Calculated properties

r²SCAN run on amorphous InGaZnO4 (cooled at 3 K/ps), O atom (bonded to 2 Ga and 1 Zn; 3.08 Å from the defect) at an O vacancy (charge +2; the missing O was bonded to 1 In, 2 Ga and 1 Zn; nearest metals In at 2.2 Å, Zn at 2.4 Å, Ga at 2.5 Å, Ga at 2.8 Å and In at 3.1 Å) (remark: such values missed their lab check; a learned potential made the glass; the sign means little, as η is near 1) finished: ¹⁷O quadrupolar coupling constant C_Q = -5.86 MHz, asymmetry parameter η of the electric field gradient tensor = 0.97